Computed values

r²SCAN+rVV10 predicts that a bilayer of GaSe-type Ga2SSe (Se-Ga-Ga-S from the bottom) on HfS2 sliding from AbC AbbA to AbC BccB stacking (sites lettered from the bottom, anions in capitals, strained to a common lattice) (remark: not checked against measurements) has a cell parameter a of 3.646 Å, a biaxial lattice strain on HfS2 of 0.52 %, a biaxial strain of the GaSe-type Ga2SSe (Se-Ga-Ga-S from the bottom) layer of -0.50 %, a magnitude of the electrostatic potential step across a lone GaSe-type Ga2SSe layer on this lattice of 0.215 V, a change in electrostatic potential difference across the slab (vacuum above minus vacuum below) of -18.9 mV and a switchable 2D sheet polarization (half the size of the change in dipole per area normal to the plane) of 0.084 pC/m. DFT-LDA gives a bilayer of GaSe-type GaInS2 (S-In-Ga-S from the bottom) on GaSe-type GaInS2 (S-Ga-In-S from the bottom) sliding from AbbA BccB to AbbA CaaC stacking (sites lettered from the bottom, anions in capitals) (remark: not checked against measurements) a unit-cell parameter frozen at the single-layer value of 3.660 Å, a change in electrostatic potential difference across the slab (vacuum above minus vacuum below) of 16.6 mV, a switchable 2D sheet polarization (half the size of the change in dipole per area normal to the plane) of 0.074 pC/m, a barrier height along the sliding path of 14.64 meV per unit cell, an area-normalized sliding barrier of 1.262 meV/Å^2 and a maximum interlayer shear stress of 305 MPa. rev-vdW-DF2 gives PtSSe on PtS2 with the S plane at the interface (S-Pt-Se upward), sliding from AbC AcB to AbC BaC stacking (sites lettered from the bottom, anions in capitals, strained to a common lattice) (remark: not checked against measurements) a cell parameter a of 3.585 Å, a change in electrostatic potential difference across the slab (vacuum above minus vacuum below) of -207.1 mV and a switchable 2D sheet polarization (half the size of the change in dipole per area normal to the plane) of 0.917 pC/m. r²SCAN+rVV10 predicts that a bilayer of HfSSe (Se-Hf-S from the bottom) on HfS2 sliding from AbC AcB to AbC BaC stacking (sites lettered from the bottom, anions in capitals, strained to a common lattice) (remark: not checked against measurements) has a cell parameter a of 3.656 Å, a biaxial lattice strain on HfS2 of 0.80 %, an equibiaxial strain of the HfSSe layer, stacked Se-Hf-S from the bottom of -0.83 %, an absolute value of the vacuum potential step across an isolated HfSSe layer held at this lattice of 0.040 V, a change in electrostatic potential difference across the slab (vacuum above minus vacuum below) of -94.8 mV and a switchable 2D sheet polarization (half the size of the change in dipole per area normal to the plane) of 0.420 pC/m. r²SCAN+rVV10 predicts that a bilayer of GaSe-type Ga2SSe (Se-Ga-Ga-S from the bottom) on GaSe-type Ga2SSe (S-Ga-Ga-Se from the bottom) sliding from AbbA BaaB to AbbA CbbC stacking (sites lettered from the bottom, anions in capitals) (remark: not checked against measurements) has a unit-cell parameter frozen at the single-layer value of 3.664 Å, a magnitude of the electrostatic potential step across a lone GaSe-type Ga2SSe layer on this lattice of 0.216 V, an interlayer binding energy (in AbbA BaaB stacking) of 15.26 meV/Å², a sliding energy barrier per cell from AbbA BaaB stacking of 14.61 meV per unit cell, a sliding barrier per area (out of AbbA BaaB stacking) of 1.257 meV/Å² and a barrier to interlayer sliding starting from AbbA CbbC stacking of 9.50 meV per unit cell. r²SCAN+rVV10 gives WSSe bilayer undergoing AbA BcB → AbA CaC interlayer sliding, layers S-W-Se (lower) and Se-W-S (upper) counted from the bottom (at -4% biaxial strain, sites lettered from the bottom, anions in capitals) (remark: not checked against measurements) a unit-cell parameter frozen at the single-layer value for the imposed strain of 3.107 Å, an absolute value of the vacuum potential step across an isolated WSSe layer held at this lattice of 0.756 V, a change in electrostatic potential difference across the slab (vacuum above minus vacuum below) of 43.3 mV, a switchable 2D sheet polarization (half the size of the change in dipole per area normal to the plane) of 0.192 pC/m, an interlayer binding energy of 22.70 meV/Å^2 and a barrier height along the sliding path of 10.54 meV per unit cell. DFT-LDA gives 4-layer GaS with AbbA BccB CaaC AccA stacking (sites lettered from the bottom, anions in capitals) (remark: not checked against measurements) a unit-cell parameter frozen at the single-layer value of 3.532 Å, an electrostatic potential of the top vacuum region relative to the bottom one of -46.6 mV and an out-of-plane 2D polarisation (positive upwards) of -0.413 pC/m.